crystal; space group; system; theory; substitution energy [eV]
K2SrThSe4; P2/m, no. 10; lanthanum incorporated on the thorium sublattice (La_Th), 1 out of 4; HSE; 1.61